| Formula | Space group | Theory | Bulk modulus [GPa] |
|---|---|---|---|
| CuMg4O5 | P21/m | r²SCAN+U | 154 |
| Sc$_2$Zr$_3$MoN$_6$ | Cmmm | DFT-PBEsol | 262 |
| Ca$_2$U$_2$O$_7$ | Fd$\bar{3}$m | DFT-r2SCAN | 107 |
| Lu$_5$GaTe$_4$ | C2/m | r²SCAN+rVV10 | 66 |
| monoclinic LuAM | - | DFT-r2SCAN | 151 |
| MgNi$_4$O$_5$ | P6$_3$/mmc | r²SCAN+U | 202 |
| Cs$_2$NaGdH$_4$F$_2$ | I4/mmm | r²SCAN+rVV10 | 25 |
| CsTh$_6$Al$_7$Si$_{11}$ | P$\bar{6}$m2 | DFT-r2SCAN | 81 |
| Si$_{12}$C$_{11}$ | C222 | DFT-r2SCAN | 213 |
| PbZn$_6$In$_8$Se$_{20}$ | I$\bar{4}$ | DFT-r2SCAN | 35 |
| ZnMnN$_2$ | P1 | DFT-r2SCAN | 165 |
| Ca12Mg6Sb4As2S9 | C2/m | r²SCAN+rVV10 | 54 |